chalcopyrite copper gallium disulfide | DFT (PBE) | highest zone-center phonon frequency of the computed cell: 341.4 1/cm
(10-10)-oriented hcp titanium surface, 10.1 Å thick | MEAM (force field) | γ_surf: 2.30 J/m^2; vs expt.: Ti (P63/mmc): mean surface energy 1.7 J/m²
(11-20)-oriented trigonal AlScIn2As4 surface (P3m1), 6.3 Å thick | DFT (PBEsol) | conduction band minimum below the vacuum level: 4.11 eV
(1 1 0)-oriented tetragonal Al2AgCo surface (P4mm), 4.5 Å thick | DFT (PBEsol) (remark: doubtful) | spin polarization around the Fermi energy: -2.54 %
LaYV2O8 (I-4m2), (100) surface, 10.9 Å film | DFT (PBE) | ionization potential: 7.04 eV
monoclinic Nb2YLaO8 (C2), Hf atom occupying a Nb lattice site (site 2 of 2), 1/4 substitution | DFT (r2SCAN) | net spin magnetization integrated over the cell: 0.999 Bohr magnetons | highest spin moment of any atom: 0.199 Bohr magnetons
strontianite (strontium carbonate), (0 0 1)-oriented surface, 4.3 Å thick | PBE+D3 (remark: doubtful) | computed minimum direct band gap: 4.306 eV
trigonal Sc2GaN3 (P-3m1) | DFT (PBE) | E_form: -1.26 eV atom⁻¹
monoclinic ZrHf3Se2S2Te4 (Cm) | MACE-MPA-0 (machine-learned potential) (remark: doubtful: it includes the strain energy of another functional's geometry) | E_form: -1.14 eV atom⁻¹
monoclinic VTaNb4C2N4 (Cm) | AM05 | electronic DOS in a window of about ±0.4 eV centered on the Fermi energy: 0.479 states/eV per atom
orthorhombic TiNbO4 (Cmmm) | revPBE (remark: doubtful: the average over energy may be far from the value at the Fermi level itself, and can even change the other way) | electronic DOS in a window of about ±0.4 eV centered on the Fermi energy: 0.463 states/eV per atom
(1 0 0)-oriented tetragonal Ga5Mo2 surface (P4/mbm), 9.1 Å thick | DFT (PBEsol) | work function: 4.51 eV
tetragonal Cu2SrO2 (I41/amd) | DFT (r2SCAN) | cell volume per atom: 14.7 Å³/atom
rhombohedral NbTaNa2O6 (R3) | DFT (PBE) | static k value: 62.9
(1 0 0)-oriented tetragonal LaSi2TaO8 surface (I-4m2), 10.3 Å thick | DFT (PBEsol) | ionization potential: 6.99 eV
Nb, (110) film, about 12 Å thick, with Fe for the outermost Nb | DFT (PBE) | magnetic moment: 0.93 μ_B/atom
InLiO, (110) film, about 9 Å thick (on the ordered crystal's own axes), with Ag for the outermost In | DFT (PBE) | electronic DOS in a window of about ±0.2 eV centered on the Fermi energy: 0.197 states/eV per atom
(1 0 0)-oriented tetragonal zirconium trialuminide surface, 4.0 Å thick | DFT (PBEsol) | work function: 4.02 eV; vs expt.: ZrAl3 (phase not stated): work function 3.31 eV (1400 K, approximate)
GaAlB2N4 (P3m1), (11-20) surface, 7.2 Å film | PBE0@PBE | computed E_g: 4.15 eV
tetragonal Sn3TiSi4S16 (I-4m2) | DFT-LDA | E_form: -0.60 eV atom⁻¹
(0 0 1)-oriented monoclinic GeSi3 surface (P2/m), H-capped slab of thickness 20.3 Å | DFT (PBE) | distance between the slab's top and bottom atomic planes, not counting H: 17.99 Å | minimum pair distance r_min (H atoms omitted): 2.349 Å
tetragonal SnGeS4 (I41/a) | r2SCAN+D3(BJ) | m_e*: 0.24 m0
(1 0 0)-oriented monoclinic HgZn2Mg3O6 surface (C2), 4.9 Å thick | PBE+U+D3(BJ) | conduction band minimum below the vacuum level: 4.32 eV
(1 1 0)-oriented tetragonal CdSiBi2 surface (I-42d), 6.9 Å thick | DFT (PBE) | work function: 4.21 eV
(1 0 0)-oriented tetragonal Al2GaInN4 surface (I-4), 11.3 Å thick | DFT-LDA | γ_surf: 2.81 J/m^2
(11-20)-oriented rhombohedral NbTi3CN3 surface (R3m), 7.6 Å thick | DFT (PBEsol) | work function: 3.39 eV
monoclinic Pt2SSe3 (Cm), 2D slab, N = 2 layers | DFT-LDA (remark: doubtful) | conduction band minimum below the vacuum level: 5.13 eV
rhombohedral LaN3O6 (R3m), Sr atom occupying a La lattice site, 1/5 substitution | DFT (PBEsol) | substitutional energy: 2.44 eV
tetragonal SnRh2V (I4/mmm) | DFT (r2SCAN) | magnetic moment: 0.41 μ_B/atom
cubic Ga4P3N (P-43m) | DFT (r2SCAN) (remark: doubtful: it includes the strain energy of another functional's geometry) | mixing enthalpy with respect to F-43m GaP and F-43m GaN: 161.9 meV/atom
TaMoN (P4/nmm) | DFT (PBE) | electronic DOS in a window of about ±0.2 eV centered on the Fermi energy: 0.276 states/eV per atom
monoclinic VNbTa4C4 (C2/m) | DFT (r2SCAN) | E_form: -0.68 eV atom⁻¹